Compound & System & Theory & Remark & Result \\
\hline
the gas-phase protolysis SiH(CH3)3 + HBr → SiBr(CH3)3 + H2 & - & transition-state theory with Eckart tunneling on CCSD(T)//ωB97X-D3(BJ) & the same calculation in ωB97M-V missed its lab check on rates; its basis overbinds saddles with such heavy atoms, so the barrier is probably too low & log10 of the rate constant in cm³ molecule⁻¹ s⁻¹ (100 °C, high-pressure limit) -31.2; log10 of the rate constant in cm³ molecule⁻¹ s⁻¹ (200 °C, high-pressure limit) -27.3; log10 of the rate constant in cm³ molecule⁻¹ s⁻¹ (300 °C, high-pressure limit) -24.7; log10 of the rate constant in cm³ molecule⁻¹ s⁻¹ (400 °C, high-pressure limit) -22.9 \\
the gas-phase protolysis MoCp2Cl2 + HCOOH → Mo(HCOO)CpCl2 + CpH & - & transition-state theory with Eckart tunneling on PBE0-D3(BJ)//ωB97X-D3(BJ) & the same calculation in ωB97M-V missed its lab check on rates; needs a change of spin, so may be far slower; another path, which needs no crossing of spins, may set the rate & log10 of the rate constant in cm³ molecule⁻¹ s⁻¹ (100 °C, triplet path, high-pressure limit) -28.5; log10 of the rate constant in cm³ molecule⁻¹ s⁻¹ (200 °C, triplet path, high-pressure limit) -25.6; log10 of the rate constant in cm³ molecule⁻¹ s⁻¹ (300 °C, triplet path, high-pressure limit) -23.7; log10 of the rate constant in cm³ molecule⁻¹ s⁻¹ (400 °C, triplet path, high-pressure limit) -22.2 \\
gas-phase ligand exchange MoO2(acac)2 + AlCl3 → MoO2(acac)Cl + Al(acac)Cl2 & acac: acetylacetonate & transition-state theory with Eckart tunneling on PW6B95-D3(BJ)//ωB97X-D3(BJ) & not checked against measurements; in ωB97M-V at 300 °C it's limited by collisions, so only an upper bound; part of the path wasn't followed, so the barrier may be higher; overstated, as the saddle lies below the reactants & log10 of the rate constant in cm³ molecule⁻¹ s⁻¹ (100 °C, high-pressure limit) -9.6; log10 of the rate constant in cm³ molecule⁻¹ s⁻¹ (200 °C, high-pressure limit) -9.6; log10 of the rate constant in cm³ molecule⁻¹ s⁻¹ (300 °C, high-pressure limit) -9.6; log10 of the rate constant in cm³ molecule⁻¹ s⁻¹ (400 °C, high-pressure limit) -9.5 \\
gas-phase reaction Al(CH3CH(CH3)O)(CH3)2 + Si(OH)3(Si(OH)3) → Al(CH3CH(CH3)O)(Si(OH)3)(CH3) + Si(OH)3(CH3) & second reactant: a molecular model of an oxygen vacancy, which is an Si-Si bond; surface modeled: silica & transition-state theory with Eckart tunneling on ωB97M-V//ωB97X-D3(BJ) & not checked against measurements; the pair has a much lower bound form, so the molecule may stay on the site instead; another of the model's groups binds in the highest saddle, which may lie too low; a lower saddle may exist; overstated, as the saddle lies below the reactants & log10 of the rate constant in cm³ molecule⁻¹ s⁻¹ (100 °C, high-pressure limit) -20.0; log10 of the rate constant in cm³ molecule⁻¹ s⁻¹ (200 °C, high-pressure limit) -19.8; log10 of the rate constant in cm³ molecule⁻¹ s⁻¹ (300 °C, high-pressure limit) -19.6; log10 of the rate constant in cm³ molecule⁻¹ s⁻¹ (400 °C, high-pressure limit) -19.5 \\